{"compound": "vacant Si site at the Ca-terminated (010) facet of CaSi (structure type CrB)", "system": "without reconstruction, thermodynamically most stable termination", "method": "PBEsol", "remark": "not checked against measurements; uses lower magnetic states in which it wasn't relaxed", "effective formation energy at 300 °C relative to the stoichiometric bulk crystal [eV]": 1.38}
{"compound": "the Nb adatom on Al/Nb-terminated D022 Al3Nb(112)", "system": "ideal cut", "method": "r2SCAN", "remark": "not checked against measurements; its lowest form is Nb on Al's site plus Al adatom; uses lower magnetic states in which it wasn't relaxed", "effective formation energy at 300 °C relative to the stoichiometric bulk crystal [eV]": 2.33}
{"compound": "zirconium silicide ZrSi", "space_group": "Cmcm, no. 63", "system": "Zr_Si–V_Si defect complex", "method": "PBEsol", "remark": "the same calculation in r2SCAN missed its lab check on diffusion in compounds", "effective formation energy at 300 °C and exact stoichiometry [eV]": 5.83}
{"compound": "the Al adatom on Al/Y-terminated D019 Al3Y(10-10)", "system": "ideal cut, lowest-energy termination", "method": "PBEsol", "remark": "not checked against measurements", "effective formation energy at 300 °C relative to the stoichiometric bulk crystal [eV]": 0.31}
{"compound": "intermetallic Mo3Al", "space_group": "Pm-3n, no. 223", "system": "Al_Mo–V_Mo defect complex", "method": "RPBE", "remark": "the same calculation in r2SCAN missed its lab check on diffusion in compounds", "effective formation energy at 300 °C and exact stoichiometry [eV]": 3.55}
{"compound": "the Al vacancy on Al-terminated L12 Al3Sc(210)", "system": "ideal cut, lowest-energy termination", "method": "RPBE", "remark": "not checked against measurements; its lowest form is 2 × Al vacancy plus Al adatom; a lower form of the defect may exist; uses lower magnetic states in which it wasn't relaxed; this ideal face wouldn't be stable in equilibrium", "effective formation energy at 300 °C relative to the stoichiometric bulk crystal [eV]": 0.00}
{"compound": "intermetallic AuAl", "space_group": "P21/m, no. 11", "system": "Au_i defect, angle between the a and c axes of 92°", "method": "RPBE", "remark": "not checked against measurements", "effective formation energy at 300 °C and exact stoichiometry [eV]": 1.64}
{"compound": "Al3Zr(100) surface Al vacancy (L12, Al/Zr-terminated)", "system": "without reconstruction, thermodynamically most stable termination", "method": "r2SCAN", "remark": "not checked against measurements; may include the magnetism of the slab's underside; uses lower magnetic states in which it wasn't relaxed", "effective formation energy at 300 °C relative to the stoichiometric bulk crystal [eV]": 1.64}
{"compound": "Zr3Al(100) surface Al vacancy (L12, Al/Zr-terminated)", "system": "lowest-energy surface reconstruction found within the (1×1) cell", "method": "r2SCAN", "remark": "not checked against measurements; uses lower magnetic states in which it wasn't relaxed", "effective formation energy at 300 °C relative to the stoichiometric bulk crystal [eV]": 1.02}
{"compound": "Rh(ads) on the MnP-type RhSi(011) surface (Si termination)", "system": "without reconstruction, thermodynamically most stable termination", "method": "RPBE", "remark": "not checked against measurements", "effective formation energy at 300 °C relative to the stoichiometric bulk crystal [eV]": 1.28}
{"compound": "intermetallic Al2Ti", "space_group": "Cmmm, no. 65", "system": "V_Al defect, with lattice parameters ordered a < b", "method": "RPBE", "remark": "the same calculation in r2SCAN missed its lab check on diffusion in compounds", "effective formation energy at 300 °C and exact stoichiometry [eV]": 1.58}
{"compound": "the Cu adatom on Al-terminated C2/m CuAl(11-1)", "system": "top atoms shifted to the lowest form found in the cut's own cell, cell with β = 125°", "method": "PBEsol", "remark": "not checked against measurements; another, rearranged cut of this plane is lower; this form of the face wouldn't be stable in equilibrium", "effective formation energy at 300 °C relative to the stoichiometric bulk crystal [eV]": 0.42}
{"compound": "Al adatom on Al/Ni-terminated D513 Ni2Al3(11-20)", "system": "unreconstructed", "method": "PBEsol", "remark": "not checked against measurements; its lowest form is Al on Ni's site plus Ni adatom; this ideal face wouldn't be stable in equilibrium", "effective formation energy at 300 °C relative to the stoichiometric bulk crystal [eV]": -0.48}
{"compound": "TiSi", "space_group": "Pnma", "system": "Ti-Si divacancy", "method": "r2SCAN", "remark": "this method missed its lab check on diffusion in compounds; uses lower magnetic states in which it wasn't relaxed", "effective formation energy at 300 °C and exact stoichiometry [eV]": 3.74}
{"compound": "the Si adatom on Si-terminated C54 TiSi2(111)", "system": "top atoms shifted to the lowest form found in the cut's own cell, with a the shortest axis and c the longest", "method": "RPBE", "remark": "not checked against measurements", "effective formation energy at 300 °C relative to the stoichiometric bulk crystal [eV]": 0.60}
{"compound": "intermetallic Cu3Al", "space_group": "Pmmn, no. 59", "system": "Cu_i defect, with lattice parameters ordered a < b", "method": "PBEsol", "remark": "not checked against measurements", "effective formation energy at 300 °C and exact stoichiometry [eV]": 3.23}
{"compound": "Si adatom on Si/W-terminated W5Si3-type W5Si3(101)", "system": "unreconstructed", "method": "PBEsol", "remark": "not checked against measurements; another, rearranged cut of this plane is lower; this ideal face wouldn't be stable in equilibrium", "effective formation energy at 300 °C relative to the stoichiometric bulk crystal [eV]": -0.38}
{"compound": "intermetallic Al4Ca", "space_group": "I4/mmm, no. 139", "system": "Al_i defect", "method": "RPBE", "remark": "not checked against measurements", "effective formation energy at 300 °C and exact stoichiometry [eV]": 1.72}
{"compound": "intermetallic Al3V", "space_group": "I4/mmm, no. 139", "system": "substitutional V on the Al sublattice paired with a single Al vacancy, Al3Ti-type structure", "method": "r2SCAN", "remark": "this method missed its lab check on diffusion in compounds; uses lower magnetic states in which it wasn't relaxed", "effective formation energy at 300 °C and exact stoichiometry [eV]": 3.07}
{"compound": "intermetallic AuAl2", "space_group": "Fm-3m, no. 225", "system": "paired Au and Al vacancies", "method": "r2SCAN", "remark": "this method missed its lab check on diffusion in compounds", "effective formation energy at 300 °C and exact stoichiometry [eV]": 3.52}
{"compound": "YSi", "space_group": "Cmcm", "system": "Si vacancy", "method": "RPBE", "remark": "the same calculation in r2SCAN missed its lab check on diffusion in compounds", "effective formation energy at 300 °C and exact stoichiometry [eV]": 1.92}
{"compound": "the Pt vacancy on Si-terminated I4/mmm Pt2Si(001)", "system": "ideal cut, lowest-energy termination", "method": "r2SCAN", "remark": "not checked against measurements; this ideal face wouldn't be stable in equilibrium", "effective formation energy at 300 °C relative to the stoichiometric bulk crystal [eV]": 1.02}
{"compound": "vacant Si site at the Lu-terminated (010) facet of LuSi (structure type CrB)", "system": "without reconstruction, thermodynamically most stable termination", "method": "PBEsol", "remark": "not checked against measurements; uses lower magnetic states in which it wasn't relaxed; this ideal face wouldn't be stable in equilibrium", "effective formation energy at 300 °C relative to the stoichiometric bulk crystal [eV]": 1.80}
{"compound": "Ni adatom on Si-terminated fluorite NiSi2(111)", "system": "without reconstruction, thermodynamically most stable termination", "method": "RPBE", "remark": "not checked against measurements; which defect holds an off-stoichiometry is unsure; this ideal face wouldn't be stable in equilibrium", "effective formation energy at 300 °C relative to the stoichiometric bulk crystal [eV]": 0.98}
{"compound": "Al adatom on Al-terminated fluorite PtAl2(111)", "system": "without reconstruction, thermodynamically most stable termination", "method": "RPBE", "remark": "not checked against measurements", "effective formation energy at 300 °C relative to the stoichiometric bulk crystal [eV]": 0.37}
{"compound": "Ru vacancy defect on the CsCl-type RuAl(211) surface terminated by both Al and Ru atoms", "system": "unreconstructed", "method": "RPBE", "remark": "not checked against measurements; uses lower magnetic states in which it wasn't relaxed; this ideal face wouldn't be stable in equilibrium", "effective formation energy at 300 °C relative to the stoichiometric bulk crystal [eV]": -0.38}
{"compound": "Ti adatom on Al-terminated L10 TiAl(100)", "system": "without reconstruction, thermodynamically most stable termination", "method": "RPBE", "remark": "not checked against measurements; uses lower magnetic states in which it wasn't relaxed", "effective formation energy at 300 °C relative to the stoichiometric bulk crystal [eV]": 0.63}
{"compound": "Lu adatom on Al-terminated L12 Al3Lu(110)", "system": "without reconstruction, thermodynamically most stable termination", "method": "RPBE", "remark": "not checked against measurements; its lowest form is Lu on Al's site plus Al adatom; this ideal face wouldn't be stable in equilibrium", "effective formation energy at 300 °C relative to the stoichiometric bulk crystal [eV]": 0.67}
{"compound": "intermetallic Al3Li", "space_group": "Pm-3m, no. 221", "system": "Li_i defect", "method": "PBEsol", "remark": "not checked against measurements", "effective formation energy at 300 °C and exact stoichiometry [eV]": 1.95}
{"compound": "adsorbed Si atom on Ru/Si-terminated RuSi(110) (CsCl type)", "system": "unreconstructed", "method": "r2SCAN", "remark": "not checked against measurements", "effective formation energy at 300 °C relative to the stoichiometric bulk crystal [eV]": 0.17}
{"compound": "IrSi", "space_group": "Pnma", "system": "Si vacancy", "method": "PBEsol", "remark": "the same calculation in r2SCAN missed its lab check on diffusion in compounds; the perfect crystal would probably distort at 0 K; the crystal distorts easily, so it may depend on the cell; may not be converged with the cell's size", "effective formation energy at 300 °C and exact stoichiometry [eV]": 2.12}
{"compound": "V_Si on the Si–Zr-terminated C49 ZrSi2(001) surface", "system": "unreconstructed", "method": "PBEsol", "remark": "not checked against measurements; this ideal face wouldn't be stable in equilibrium", "effective formation energy at 300 °C relative to the stoichiometric bulk crystal [eV]": 0.97}